First-principles data

With r2SCAN meta-GGA, we obtain for tetragonal Bi2ReO6 in #139 an ε_misfit (best symmetry-preserving match, cubic LaAlO3(001)) of 0.50 %, a minimal coincident interface area with cubic LaAlO3(001) within 2% mismatch of 14 Å², an epitaxial strain on cubic LaAlO3(001) (best simple lattice match that preserves symmetry) of 0.50 % and an in-plane strain ε at the best simple match to a cubic LaAlO3(001) substrate of 0.5 %.